First-principles data

Q: What does r2SCAN+rVV10 give for SrNi (space group P6₃/mmc) (remark: metallic, and in good metals electrons carry most of the heat)?
A: The K/μ is 2.41, the longitudinal sound velocity is 3.26 km/s, the S-wave velocity VS is 1.69 km/s, the average sound velocity is 1.89 km/s, the Debye temperature is 185 K and the κph,min is 0.40 W/mK.

Task: estimate the r2SCAN result for SrPdGa₂Ge (space group Cmcm) (remark: metallic, and in good metals electrons carry most of the heat).
Answer: K/μ 2.01, longitudinal sound velocity 4.33 km/s, S-wave velocity VS 2.37 km/s, average sound velocity 2.64 km/s, Debye temperature 289 K and κph,min 0.68 W/mK

Q: What does r2SCAN give for Hf₂TiNbC₄ (space group P2/m) (remark: metallic, and in good metals electrons carry most of the heat)?
A: The K/μ is 1.30, the longitudinal sound velocity is 7.43 km/s, the S-wave velocity VS is 4.58 km/s, the average sound velocity is 5.05 km/s, the Debye temperature is 665 K and the κph,min is 1.8 W/mK.

Q: What does r2SCAN give for Y₈CoIr₂ (space group C2/m) (remark: metallic, and in good metals electrons carry most of the heat)?
A: The K/μ is 2.61, the longitudinal sound velocity is 3.74 km/s, the S-wave velocity VS is 1.89 km/s, the average sound velocity is 2.11 km/s, the Debye temperature is 206 K and the κph,min is 0.45 W/mK.